Calculated properties

compound  space group  case  method  result
Sn2Si4C5Ge  Pm  +0.5% uniaxial strain along [100]  PBE  electronic DOS in a window of about ±0.4 eV centered on the Fermi energy 0.088 states/eV per atom; strain energy 0.275 meV atom⁻¹; uniaxial stress σ (positive in tension) 1.302 GPa
ZrSiC2  P3m1, no. 156  -  PBE0@PBE  calculated minimum direct band gap 2.614 eV
AlGaAs2  P-4m2, no. 115  -  GW (G0W0 from PBE)  calculated minimum direct band gap 1.776 eV
ZrTiNb4N6  C2, no. 5  pressure: 3 GPa  LDA  electronic DOS in a window of about ±0.4 eV centered on the Fermi energy 0.380 states/eV per atom